Formula	Case	Method	Remark	Initial-state O 1s binding-energy shift (relative to its element's mean in the defect-free film) [eV]	Initial-state O 1s binding-energy shift (relative to the same atom without the defect) [eV]
InGaZnO4 (amorphous, low density, 5.24 g/cm³)	O atom (neighbours Ga at 1.77 Å (which has 4 O), Zn at 1.96 Å (4 O), Zn at 1.99 Å (4 O); 3.01 Å from the defect) at an O vacancy holding one H (charge -1; as H on metal; the missing O was bonded to 2 Ga and 1 Zn; nearest metals Ga at 1.8 Å, Zn at 2.0 Å, Ga at 2.8 Å, Zn at 3.1 Å and Zn at 3.6 Å)	r²SCAN	not checked against measurements; a learned potential made the glass; it may ionize in a larger cell; metals trap two of the electrons, and in HSE06 such forms are almost never as stable as charge +1; without the cell's charged background, about 0.2 eV higher per unit of positive charge; with the core hole its sign may differ	-0.04	0.20